First-principles data

Calculations on wurtzite GeSi (space group P63mc) with r2SCAN+rVV10 yield an incompressibility of 86 GPa.

Calculations on rhombohedral nickel beryllium silicide (Ni3BeSi4) (space group R-3m) with r²SCAN yield an incompressibility of 177 GPa.

Calculations on Mg14AlCr3O6(CO3)14 (space group R3) with r²SCAN yield an incompressibility of 117 GPa.

With r²SCAN, we obtain for cubic Ti2Co3RuIn2 intermetallic (space group Pn-3m) an incompressibility of 160 GPa.

Calculations on W3CrPt8 (space group Pmmm) with r²SCAN yield an incompressibility of 284 GPa.

With PBEsol, we obtain for ScCoPd2 (space group P4/mmm) an incompressibility of 164 GPa.

Calculations on rhombohedral Y2MoFe3 intermetallic (space group R-3m) with r²SCAN yield an incompressibility of 102 GPa.

With r²SCAN, we obtain for Mg2NbN3 (space group C2/c) an incompressibility of 155 GPa.

Calculations on NaCa5MgNi3O12 (space group C2) with r²SCAN yield an incompressibility of 130 GPa.

With r2SCAN+rVV10, we obtain for chalcopyrite magnesium silicon arsenide an incompressibility of 67 GPa.

With r²SCAN, we obtain for cubic cobalt germanide (Co7Ge2) (space group Im-3m) an incompressibility of 188 GPa.

Calculations on NaMgTiTaO6 (space group P21) with PBEsol yield an incompressibility of 162 GPa.

Calculations on monoclinic lithium silver fluoride (LiAg2F6) (space group Pc) with r²SCAN yield an incompressibility of 58 GPa.

With r²SCAN, we obtain for Sr2TiO3 (space group Immm) an incompressibility of 105 GPa.

With r2SCAN+rVV10, we obtain for cubic Li8TeCl6 (space group Fm-3m) an incompressibility of 23 GPa.

Calculations on orthorhombic iron indium aluminum oxide (FeIn2AlO6) (space group Ibca) with r2SCAN+U yield an incompressibility of 189 GPa.